formula & case & method & remark & initial-state ΔBE(O 1s) vs. the O mean in the defect-free film [eV] & O 1s binding energy shift in the initial-state approximation, relative to the same atom without the defect [eV] \\
\hline
a-In–Ga–Zn–O with cation ratio In:Ga:Zn = 5:1:3 & O atom (bonded to 1 Ga and 3 Zn; 3.39 Å from the defect) at an O vacancy (charge +2; the missing O was bonded to 1 Ga and 2 Zn; nearest metals Zn at 2.4 Å, Zn at 2.5 Å, Ga at 2.7 Å, In at 2.9 Å and Ga at 3.4 Å) & DFT-r2SCAN & not checked against measurements; a learned potential made the glass; without the cell's charged background, about 0.2 eV higher per unit of positive charge; with the core hole its sign may differ & 0.80 & 0.23 \\